Calculated properties

Crystal & Symmetry & Case & Method & Remark & Energy of adsorption per chlorine atom from 1/2 Cl2, negative when bound, neglecting zero-point vibrations [eV] \\
\hline
TiSi2 (titanium silicide) & Fddd & free-standing 1.24 nm thick (111) film, with a the shortest axis and c the longest, 20 atomic layers, both faces Si-terminated and cut 0.28 Å above the next Si layer, with 4.4 Cl atoms/nm² adsorbed in an ordered layer on the top face & PBEsol on rescaled r²SCAN geometries & not checked against measurements; for the clean film: partly reconstructed from the ideal cut & -1.96 \\
MoP (molybdenum phosphide) & P-6m2 & free-standing 0.65 nm thick (11-20) film, 4 atomic layers, with 5.6 Cl atoms/nm² adsorbed in an ordered layer on the top face & PBEsol on rescaled r²SCAN geometries & not checked against measurements; the adsorbed atoms are so close that they probably repel and overlap & -2.63 \\